First-principles data

gaseous Co(EtCp)2, name: bis(ethylcyclopentadienyl)cobalt
functional: binary-encounter-Bethe (BEB) theory on G0W0 levels//ωB97X-D3(BJ)
remark: not checked against measurements
Maxwellian-averaged ionization rate coefficient at an electron temperature of 2 eV: 2.1e-15 m³/s
Maxwellian-averaged ionization rate coefficient at an electron temperature of 3 eV: 1.2e-14 m³/s
Maxwellian-averaged ionization rate coefficient at an electron temperature of 5 eV: 6.2e-14 m³/s
Maxwellian-averaged ionization rate coefficient at an electron temperature of 10 eV: 2.9e-13 m³/s

HBr adsorbed on GaN(10-10), with one NH2 on each top Ga and one H on each top N, coverage 1.01 per nm², reacted: split into Br (unbound) and H (on N), 1 Br-H bond opened
functional: HSE06-D3//r2SCAN+rVV10
remark: not checked against measurements; other products may be lower
E_ads for reactive adsorption from the gas phase (negative if exothermic): -1.91 eV

gas-phase dissociative electron attachment e⁻ + MgCpCl → MgCl⁻ + Cp
functional: PBE0-D3(BJ)//ωB97X-D3(BJ)
remark: not checked against measurements
thermochemical onset at 0 K: 1.96 eV

formation of adsorbed 1,5-cyclooctadiene and O* from cyclo[CH(O)CH2CH2CHCHCH2CH2CH]* on Ir(100), cod: 1,5-cyclooctadiene
functional: RPBE//rev-vdW-DF2
activation energy from the adsorbed reactant: 0.67 eV

gaseous SeH(NiPr2), name: (diisopropylamido)hydridoselenium
functional: r2SCAN-D4//ωB97X-D3(BJ)
remark: not checked against measurements
ionization energy without geometry relaxation: 7.91 eV
adiabatic electron affinity (AEA) with the anion as a loose complex of fragments: 0.87 eV
anion VDE (anion is a weakly bound complex of fragments): 2.45 eV

Ni1 Si1 in Pnma, La on the Ni site (La_Ni), rich limits from the elemental reference phases or the onset of spontaneous vacancy formation, neglecting secondary compound phases
functional: RPBE on r2SCAN geometries
remark: not checked against measurements
solution energy of La under Ni-rich conditions, relative to bulk La: 4.31 eV
solution energy of La under Si-rich conditions, relative to bulk La: 3.39 eV

4H-SiC(0001) with every top Si atom capped by one OH, reaction O-H* + SiH3(NiPr2) → O-SiH3* + HNiPr2 (first ligand exchange), 0.98 nm² slab cell
functional: ωB97M-V//r2SCAN+rVV10
remark: not checked against measurements; on the hexagonally stacked one of this polytype's two terraces; the by-product is still bonded
reaction energy ΔE, separated reactants → adsorbed products (before desorption): -0.38 eV

In1 P1, W on the In site (W_In), ground-state configuration in each charge state
functional: HSE
relaxation volume in charge state +1 with the Fermi level at the valence band maximum: -7.4 Å3
V_rel (q = +1, E_F = CBM): 6.8 Å3
biaxial strain coefficient of the formation energy ((001) plane, tensile strain positive) in charge state +1, Fermi energy at the valence-band maximum: 30 meV/%
∂E_form/∂ε for [110] uniaxial loading with free lateral relaxation, tensile strain positive, charge +1, Fermi energy at the VBM: 15 meV/%

amorphous In-Zn mixed oxide with a molar In-to-Zn ratio of 1:5, O atom (neighbours Zn at 1.95 Å (which has 4 O), Zn at 1.96 Å (4 O), Zn at 1.96 Å (4 O), Zn at 2.01 Å (4 O)), pristine, quenched model 4
functional: r²SCAN
remark: not checked against measurements; a learned potential made the glass
initial-state oxygen 1s core-electron binding energy minus its mean value in the film without defects: 0.16 eV

amorphous mixed oxide of indium, gallium and zinc in the atomic proportions 3:2:1, Ga atom (bonded to 4 O at 1.84 to 1.89 Å), pristine, quenched model 6
functional: r²SCAN
remark: such values missed their lab check; a learned potential made the glass
⁷¹Ga C_Q: -8.2 MHz
electric field gradient asymmetry parameter: 0.82

Ni2Si in Pnma, Sb migration by the vacancy mechanism, starting from Sb on Ni's site and a vacancy of Ni, whose lowest pair has Sb moved to Si's site, axes b < a < c
functional: r²SCAN
Bader charge of Sb in the lowest-energy configuration: 0.36 e
local magnetic moment on Sb in the most stable configuration: 0 Bohr magnetons
defect relaxation volume in the ground state: 9.4 Å3
d_min(Sb-Ni) in the lowest-energy configuration: 2.37 angstrom
d_min(Sb-Si) in the lowest-energy configuration: 2.74 angstrom

Al1 N1, Mo on the Al site (Mo_Al), N↑ − N↓ equivalent to 0 μB at q = +3 and 1 μB at q = +2
functional: HSE
(2+/3+) defect level above the top of the valence band: 1.00 eV
(2+/3+) defect level below the bottom of the conduction band: 4.59 eV

hydroxyl-terminated α-Al2O3(0001) (15.3 μ-OH/nm²), band of the O-H stretch of hydrogen-bonded OH bonded to two Al (the lower in wavenumber of 2 such; 3 modes per cell) at the reacting site before the step O-SiMe3* + ZnEt2 → O-ZnEt* + SiMe3Et (earlier: SiMe3(NMe2) binds at O-H and loses NMe2 as HNMe2), lateral cell size 1.4 nm²
functional: GGA-PBEsol
remark: such values missed their lab check in r2SCAN+rVV10
harmonic band position averaged over modes with intensities as weights: 3408 1/cm

neighbouring Co_W + O_Se defect pair in a free-standing 2H-WSe2 monolayer
functional: r2SCAN+rVV10+SOC
remark: such values missed their lab check
(2-/1-) defect level above the top of the valence band: 1.78 eV
(2-/1-) defect level below the bottom of the conduction band: -0.36 eV
vacuum-referenced (-1/-2) charge transition level: -3.31 eV

interstitial O near the interface of amorphous HfO2 on amorphous InGa3Zn2O8, 0.4 Å into the amorphous InGa3Zn2O8 from interface 2, bonded to 1 Ga + 1 Hf + 1 O at charge 0, bonded to 1 Ga + 2 Hf + 1 Zn at charge -2, Fermi level at the VBM of amorphous InGa3Zn2O8, against O2 molecules
functional: r²SCAN
remark: one site in one model; not checked against measurements
defect formation energy E_f for q = 0: 0.44 eV
defect formation energy E_f for q = -1: 1.56 eV
defect formation energy E_f for q = -2: 2.32 eV

gas-phase conversion of WH2F4 to WH3F3 via protonolysis by H2 with release of HF
functional: CCSD(T)//ωB97X-D3(BJ)
remark: the same calculation in ωB97M-V missed its lab check on transition metals' reaction enthalpies
molar reaction enthalpy Δ_rH at T = 298 K: 63.4 kJ mol⁻¹

hydroxylated rutile SnO2(110), with 4.7 terminal OH and 4.7 bridging OH per nm², ordered monolayer of the silanetriol C10H7F17O3Si (O-H* + R-Si(OH)3 → O-Si(OH)2R* + H2O, R = 1H,1H,2H,2H-perfluorodecyl)
functional: BEEF-vdW on rev-vdW-DF2 geometries
remark: not checked against measurements; sensitive to the slab's thickness; the silanes aren't cross-linked; a small difference, which magnifies errors
ΔE per added molecule (2.33 → 3.11 molecules/nm², ΔE < 0 favorable): -1.2 eV

O vacancy capturing one H in amorphous Ga-Sn-O (Ga:Sn = 1:1)
functional: r²SCAN
remark: a learned potential made the glass; not checked against measurements; the RPA puts such levels lower in energy; some of its traps are shallow in r2SCAN, and may ionise in a larger cell; at some sites another trap is over 1 eV lower
SD of the (+1/-1) CTL over sites: 0.31 eV
σ of ε(+1/-1) over sites, after any downhill hop at each charge: 0.41 eV

amorphous mixed oxide of indium, gallium and zinc in the atomic proportions 2:3:1, metal with a share of the trapped electrons at interstitial H (charge -1; with two electrons trapped on metals)
functional: HSE06 ΔSCF on r2SCAN geometries
remark: not checked against measurements; a learned potential made the glass; some sites may ionize in a larger cell; some sites include a lasting rearrangement of the glass; most sites are probably less stable than at charge +1
1σ scatter in ΔE_B(Zn 2p) over 4 sites where the atom is Zn: 0.44 eV

one O2 molecule on free-standing graphene with a six-atom hole (one ring) whose 6 rim atoms each carry one H
functional: transition-state theory on HSE06-D3(BJ) on r2SCAN+rVV10 geometries
remark: not checked against measurements; the gas may also react with the sheet; rough, by a factor of ten or more; no tunnelling
common logarithm of the passage rate in s⁻¹ through one opening from gas at 1 bar and 25 °C: -20.3
common logarithm of the passage rate in s⁻¹ through one opening from gas at 1 bar and 400 °C: -6.3

amorphous In-Ga mixed oxide with a molar In-to-Ga ratio of 1:5, O atom (bonded to 3 Ga; 2.63 Å from the defect) at an O vacancy holding two H (charge 0; as two H on metals; the missing O was bonded to 3 Ga; nearest metals Ga at 1.9 Å, Ga at 1.9 Å, Ga at 2.1 Å, Ga at 3.1 Å and Ga at 3.6 Å)
functional: HSE06 on r2SCAN geometries
remark: such values missed their lab check; a learned potential made the glass; the sign means little, as η is near 1
¹⁷O C_Q: 2.80 MHz

dimerized Si(100) (2×1) fully covered by NH2/H pairs, one per dimer, with the NH2 groups in line along one side of the row, F atom (bonded to Si; 0.1 Å above the adsorbate-free surface's top heavy atom; one of 3 alike) of intact adsorbed SiF4, adsorbate coverage of 0.85 per nm²
functional: r2SCAN ΔSCF on r2SCAN+rVV10 geometries
remark: not checked against measurements
E_B(F 1s) − E_B(F 1s, F bonded to Si in SiF4 gas): -3.83 eV
F 1s binding-energy shift excluding final-state relaxation, relative to F bound to Si in gaseous SiF4: -1.61 eV
final-state component ΔE_final of the F 1s shift from F bonded to Si in SiF4 gas: -2.22 eV

Al1 Os1 in Pm-3m, free-standing 0.48 nm diameter [100] nanowire, periodic Al2Os2 cell of 4 atoms, current parallel to the wire, at 300 K
functional: RPBE on rescaled r2SCAN geometries
remark: not checked against measurements
Sharvin conductance: 4.09 G₀
Sharvin conductance per unit cross section G_Sh/A: 1.72 ×10¹⁵ S/m²
ballistic conductance per area normalized to the bulk value: 1.40
σ/σ_bulk in the constant relaxation time approximation with τ = τ_bulk: 1.06

a Ga dangling bond (backed by two As and one O) near the interface of Al2O3 on cation-terminated In0.5Ga0.5As(001), 0.5 Å into the In0.5Ga0.5As from interface 1, the upper cation-terminated (001) face of In0.5Ga0.5As against Al2O3, total charge 0, reaction: Ga-H + H2O → Ga-OH + H2
functional: RPBE
remark: one path at one site in one model; not checked against measurements
E_a,fwd: 1.08 eV

the aqueous reaction H3PO4 + Ge(OH)(OGeOH) → P(O)(OH)2(OGeOH) + Ge(OH)2, undissociated molecules at 1 mol/L in pure water, no explicit solvent
functional: ωB97M-V/C-PCM//B3LYP-D4
remark: checked against only a few measurements
ΔG of reaction (25 °C): -5.0 kJ mol⁻¹

cristobalite-like GeSe2 in I-42d, Cu on the Ge site (Cu_Ge), each chemical potential set to the energy per atom of the pure element
functional: r2SCAN+rVV10 with HSE06 band edges
remark: not checked against measurements
midgap formation energy: 1.81 eV
defect charge state q (E_F at midgap): -1 e

reaction tmeda* → CH3N(CH2)CH2CH2N(CH3)CH3* + H* on Al-terminated NiAl(100), tmeda: tetramethylethylenediamine
functional: RPBE//rev-vdW-DF2
remark: not checked against measurements
reaction energy with each species adsorbed separately: -0.55 eV

second transition state in the aqueous cleavage of the Si-O bond of Si-OH at a corner of the cage Si4O6, whose other corners bear H (a cluster model of SiO2) by OH⁻, 3 further explicit waters, etchant at 1 mol/L, associative path; at this point: Si-O forms and 2 H transfers
functional: ωB97M-V/SMD//B3LYP-D4
WBI of the Si–O bond to the leaving group: 0.47
IAO atomic charge at the Si centre: 1.79 e
IAO charge on the leaving O: -0.80 e
Wiberg bond index of the forming Si–O bond: 0.42

gaseous CuCp(C2H4), name: (cyclopentadienyl)(ethylene)copper
functional: G0W0@ωB97X-D3(BJ)//ωB97X-D3(BJ)
remark: not checked against measurements
ionization energy of occupied level 13, counted from the highest, degenerate levels grouped: 17.0 eV
ionization energy of occupied level 14, counted from the highest, degenerate levels grouped: 17.4 eV
ionization energy of occupied level 15, counted from the highest, degenerate levels grouped: 20.0 eV
ionization energy of occupied level 16, counted from the highest, degenerate levels grouped: 21.9 eV
ionization energy of occupied level 17, counted from the highest, degenerate levels grouped: 25.0 eV
ionization energy of occupied level 18, counted from the highest, degenerate levels grouped: 26.4 eV

reaction Zr(MeCp)2* + H* → Zr(MeCp)* + MeCpH* on Si-terminated ZrSi2(021) (axes c < a < b), MeCpH: 1-methylcyclopentadiene
functional: r2SCAN+rVV10//rev-vdW-DF2
remark: the same calculation in rev-vdW-DF2 missed its lab check; the saddle is only one stage's, and another may be higher; DFT didn't follow the whole path
activation energy relative to the separately adsorbed reactants: 2.30 eV

gas-phase dissociative electron attachment e⁻ + InCl2(hfac) → InCl(hfac) + Cl⁻, hfac: hexafluoroacetylacetonato
functional: r2SCAN-D4//ωB97X-D3(BJ)
remark: not checked against measurements
thermochemical onset at 0 K: 0.22 eV

Pt_1 on Rh(111)
functional: r2SCAN+rVV10
remark: this method missed its lab check on barriers; the slab's magnetism may be an artefact
lowest-barrier direction's hop activation energy: 0.200 eV